First-principles data

monoclinic Cu4InGa3O8 (space group C2/m, no. 12), -1.6% biaxial strain parallel to (001); DFT-LDA; lattice parameter a: 22.83 Å; unit-cell edge length b: 2.963 Å; lattice parameter c: 5.305 Å; ρ: 6.650 g/cm³; mean nearest-neighbour (NN) spacing: 1.848 Å; shortest Cu nearest-neighbour distance: 1.792 Å
tetragonal Zn2SeS (space group P-4m2, no. 115), +1% biaxial strain parallel to (001); DFT (PBEsol); lattice parameter a: 3.927 Å; lattice parameter c: 5.430 Å; ρ: 4.795 g/cm³; mean nearest-neighbour (NN) spacing: 2.367 Å; shortest Se nearest-neighbour distance: 2.429 Å; maximum first-shell Se–neighbour separation r_max: 2.429 Å
monoclinic LiNbO3 (space group P2_1/c, no. 14), uniaxial strain ∥ [010]: +2%; DFT (PBEsol); lattice parameter a: 6.120 Å; unit-cell edge length b: 8.351 Å; lattice parameter c: 9.374 Å; ρ: 4.099 g/cm³; mean nearest-neighbour (NN) spacing: 1.906 Å; shortest Li nearest-neighbour distance: 1.907 Å [measured: unstrained LiNbO3 (point group 3m, R3c): density 4.7 g/cm³ (single crystal)]
trigonal ScSe (space group P-3m1, no. 164), +2% biaxial strain parallel to (0001); PBE+D3(BJ); lattice parameter a: 3.834 Å; lattice parameter c: 20.97 Å; ρ: 4.626 g/cm³; mean nearest-neighbour (NN) spacing: 2.668 Å; shortest Se nearest-neighbour distance: 2.602 Å; maximum first-shell Se–neighbour separation r_max: 2.818 Å